{"formula": "NaAlTe2", "sg": "I-42d", "xc": "r²SCAN", "net moment [μB per atom]": 0.00}
{"formula": "AuBe2", "sg": "Fd-3m", "xc": "r²SCAN", "net moment [μB per atom]": 0.00}
{"formula": "WB2", "sg": "Imma", "xc": "PBE", "net moment [μB per atom]": 0.00}
{"formula": "orthorhombic LiCr7O8", "sg": "Immm", "xc": "r2SCAN+U", "remark": "the magnetic order is undecided", "net moment [μB per atom]": 0.19}
{"formula": "trigonal CsAsTeO6", "sg": "P312", "xc": "r²SCAN", "net moment [μB per atom]": 0.00}
{"formula": "monoclinic platinum disulfide (PtS2)", "sg": "C2/m", "xc": "r2SCAN+D4", "net moment [μB per atom]": 0.00}
{"formula": "rhombohedral bismuth nickelate (BiNiO3)", "sg": "R3c", "xc": "r2SCAN+U", "net moment [μB per atom]": 0.20}
{"formula": "cubic Sr2CuMnO6", "sg": "Fm-3m", "xc": "r²SCAN", "net moment [μB per atom]": 0.60}
{"formula": "tetragonal Sr2MnO3F", "sg": "I4mm", "xc": "r²SCAN", "net moment [μB per atom]": 0.00}
{"formula": "hexagonal Hf2NbB4N", "sg": "P6_3/mmc", "xc": "r²SCAN", "net moment [μB per atom]": 0.00}
{"formula": "orthorhombic calcium titanium silicate (CaTiSiO5)", "sg": "Cmme", "xc": "r²SCAN", "net moment [μB per atom]": 0.00}
{"formula": "tetragonal VAsO4", "sg": "I4_1md", "xc": "HSE06", "net moment [μB per atom]": 0.00}
{"formula": "tetragonal antimony trifluoride (SbF3)", "sg": "P4_2/mnm", "xc": "r2SCAN+D4", "net moment [μB per atom]": 0.00}
{"formula": "hexagonal Y3CoAl3Si2", "sg": "P-62m", "xc": "PBE", "net moment [μB per atom]": 0.00}
{"formula": "MgNi2B2", "sg": "C2/c", "xc": "r²SCAN", "net moment [μB per atom]": 0.00}
{"formula": "trigonal Ca2EuO3", "sg": "P-3m1", "xc": "r²SCAN", "remark": "the magnetic order is undecided", "net moment [μB per atom]": 0.00}
{"formula": "monoclinic NbSe2Cl2", "sg": "C2/m", "xc": "r²SCAN", "net moment [μB per atom]": 0.00}
{"formula": "tetragonal Hg1201 (Ba2CuHgO4)", "sg": "P4/mmm", "xc": "r²SCAN", "net moment [μB per atom]": 0.00}
{"formula": "Lu5Pt3B", "sg": "P63/mcm", "xc": "r²SCAN", "net moment [μB per atom]": 0.00}
{"formula": "rhombohedral zinc phosphorus triselenide (Zn2P2Se6)", "sg": "R-3", "xc": "r2SCAN+D4", "net moment [μB per atom]": 0.00}
{"formula": "trigonal magnesium hydroxide (Mg(OH)2)", "sg": "P31m", "xc": "r2SCAN+D3", "net moment [μB per atom]": 0.00}
{"formula": "hexagonal LaBiI6", "sg": "P-6", "xc": "r2SCAN+rVV10", "net moment [μB per atom]": 0.00}
{"formula": "tetragonal Cu2CrO4", "sg": "I4_1/amd", "xc": "r²SCAN", "net moment [μB per atom]": 0.00}
{"formula": "Na5OsO6", "sg": "C2/m", "xc": "r2SCAN+rVV10", "net moment [μB per atom]": 0.00}
{"formula": "MoSi2-type Hf2Cu", "sg": "I4/mmm", "xc": "r²SCAN", "net moment [μB per atom]": 0.00}
{"formula": "tetragonal KTlCl2", "sg": "P4/mmm", "xc": "r²SCAN", "net moment [μB per atom]": 0.00}
{"formula": "rhombohedral ordered LiBr0.2Cl0.8", "sg": "R-3m", "xc": "PBE", "net moment [μB per atom]": 0.00}
{"formula": "tetragonal Cs2CuAlCl6", "sg": "I-42m", "xc": "PBE", "net moment [μB per atom]": 0.00}
{"formula": "YC12I", "sg": "P3", "xc": "r2SCAN+rVV10", "net moment [μB per atom]": 0.00}
{"formula": "Mn2Pt5Zn", "sg": "P4mm", "xc": "r²SCAN", "net moment [μB per atom]": 0.00}
{"formula": "orthorhombic AlTa3O8", "sg": "Cmmm", "xc": "r²SCAN", "net moment [μB per atom]": 0.00}
{"formula": "Hf2Al3Ge3", "sg": "P-4m2", "xc": "r²SCAN", "net moment [μB per atom]": 0.00}